DFT results

| crystal | space group | system | method | remark | result |
|---|---|---|---|---|---|
| PtGe2 (platinum germanide) | #58 | - | LDA | - | density of states within about 0.4 eV of the Fermi level 0.385 states/eV per atom |
| intermetallic PdRu | #187 | superlattice with a 1 + 1 repeat | optB88-vdW | - | density of states within about 0.4 eV of the Fermi level 1.485 states/eV per atom |
| intermetallic Au3CuIn | #156 | - | optB86b-vdW | - | density of states within about 0.4 eV of the Fermi level 0.345 states/eV per atom |
| PtAuNiGa | P4/mmm | 2 + 2 superlattice | HSE06 | doubtful | density of states within about 0.4 eV of the Fermi level 0.426 states/eV per atom |
| In4HgSeS2 | #10 | - | BEEF-vdW | - | density of states within about 0.4 eV of the Fermi level 0.363 states/eV per atom |
| intermetallic Hf2AuAl | #139 | - | HSE06 | - | density of states within about 0.4 eV of the Fermi level 0.647 states/eV per atom |
| PdPtZn2O4 | R-3m | 2 + 2 superlattice | PBEsol | - | density of states within about 0.4 eV of the Fermi level 0.609 states/eV per atom |
| Fe2InS2 | I4/mmm | - | SCAN+rVV10 | - | density of states within about 0.4 eV of the Fermi level 0.427 states/eV per atom |
| Ba2Mg4Au2ZnCd | P4mm | 2 + 2 superlattice | HSEsol+SOC | doubtful | density of states within about 0.4 eV of the Fermi level 0.504 states/eV per atom |
| 1T-NbSe2 | P-3m1 | - | HSE06+D3(BJ) | - | density of states within about 0.4 eV of the Fermi level 0.433 states/eV per atom |
| Ni4Au | Immm | - | MS-B86bl | - | density of states within about 0.4 eV of the Fermi level 1.119 states/eV per atom; spin polarisation near the Fermi level -69.40 %; largest spin moment on one atom 0.751 μB |
| intermetallic Co2Cu3Pd3 | #47 | superlattice with a 1 + 1 repeat | PBEsol | - | density of states within about 0.4 eV of the Fermi level 1.097 states/eV per atom; spin polarisation near the Fermi level -68.66 %; largest spin moment on one atom 1.990 μB |
| NbWB4 (niobium tungsten boride) | #160 | superlattice with a 1 + 1 repeat | WC | - | density of states within about 0.4 eV of the Fermi level 0.244 states/eV per atom |
| Ti4CdAu | P4/mmm | 1 + 1 superlattice | LDA | - | density of states within about 0.4 eV of the Fermi level 0.866 states/eV per atom |
| intermetallic YbPdPtPb | #123 | superlattice with a 1 + 1 repeat | HSE06 | - | density of states within about 0.4 eV of the Fermi level 0.442 states/eV per atom |
| InCu5 | P-3m1 | - | PBEsol | - | density of states within about 0.4 eV of the Fermi level 0.310 states/eV per atom |
| NdCo2Cd | Pmma | - | PBEsol | doubtful: the run may have ended in a false, metastable or unconverged electronic or spin state | density of states within about 0.4 eV of the Fermi level 2.497 states/eV per atom; spin polarisation near the Fermi level 40.45 % |
| intermetallic Ti2ZnCdMg4 | #123 | superlattice with a 1 + 1 repeat | TASK | not the ground state; doubtful: the cells may be in different spin or electronic states, so their differences needn't come from the stated change | density of states within about 0.4 eV of the Fermi level 0.409 states/eV per atom |
| intermetallic Nb3Co | #223 | - | LDA | - | density of states within about 0.4 eV of the Fermi level 1.052 states/eV per atom |
| intermetallic MgLa2CoCd | #123 | - | PBEsol+U+SOC | - | density of states within about 0.4 eV of the Fermi level 0.835 states/eV per atom |
| Co2NiPdSi4 (cobalt nickel palladium silicide) | #1 | superlattice with a 1 + 1 repeat | LDA | - | density of states within about 0.4 eV of the Fermi level 0.371 states/eV per atom |
| HfZrTi2Te8 (hafnium zirconium titanium telluride) | #10 | superlattice with a 1 + 1 repeat | HSE06+D3(BJ) | - | density of states within about 0.4 eV of the Fermi level 0.240 states/eV per atom |
| SrNiPdGaSi | #28 | superlattice with a 2 + 2 repeat | r2SCAN | - | density of states within about 0.4 eV of the Fermi level 0.578 states/eV per atom |
| CdHgRu4P2 (cadmium mercury ruthenium phosphide) | #38 | superlattice with a 1 + 1 repeat | BEEF-vdW | - | density of states within about 0.4 eV of the Fermi level 0.680 states/eV per atom |